DFT (r2SCAN) predicts that an In atom (bonded to 5 O; 3.57 Å from the defect) at an O vacancy holding one H (charge -1; as H on metal; the missing O was bonded to 2 In and 1 Zn; nearest metals In at 2.0 Å, In at 2.1 Å, Zn at 2.7 Å, Zn at 3.5 Å and In at 3.6 Å) in a-InGaZnO₄ (low density, 5.53 g/cc) (remark: not checked against measurements; a learned potential made the glass; it may ionize in a larger cell; metals trap two of the electrons, and in HSE06 such forms are almost never as stable as charge +1; without the cell's charged background, about 0.2 eV higher per unit of positive charge; with the core hole its sign may differ) has an initial-state In 1s binding energy relative to the average for indium in the defect-free film of 0.26 eV and an In 1s binding energy shift in the initial-state approximation, relative to the same atom without the defect of -0.27 eV.